Simulation summary

When a single silver atom on the (211) face of molybdenum is calculated with PBEsol (remark: the same calculation in r2SCAN+rVV10 missed its lab check on barriers), the adatom migration barrier for hopping in the most favourable direction is 0.211 eV and the E$_{d}$ (hopping, second easiest direction) is 0.895 eV.